Computed values

With HSE06, we obtain for $\mathrm{Cl_{i}}$ in ordered In$_{0.25}$Al$_{0.75}$P (space group P$\bar{4}$3m, #215) (chemically ordered alloy, elemental reservoirs (Δμ$_i$ = 0 for all species)) (remark: a lower state may be missing; not checked against measurements) a formation energy with Fermi level in mid gap of 1.89 eV, a most stable charge with Fermi level in mid gap of 1 e, a formation energy with Fermi level at valence band top (charge +1) of 0.69 eV and a formation energy with Fermi level at valence band top (charge -1) of 3.43 eV.

Calculations on the reaction As-Se + NH3 → As-NH2 + H-Se of one molecule with one As-Se bond in As$_2$Se$_3$ in the amorphous state (at a typical As–Se–As linkage of 94°, breaking bond 2.41 Å, target As bonded to 3 Se, leaving Se to 2 As) with PBE0-D3(BJ) on r2SCAN+rVV10 geometries (remark: a learned potential made the glass) yield a theoretical gap of the cell at Γ (before the molecule comes) of 2.62 eV, a theoretical gap of the cell at Γ (with the molecule beside it, before it reacts) of 2.49 eV and a theoretical gap of the cell at Γ (in the product) of 2.59 eV.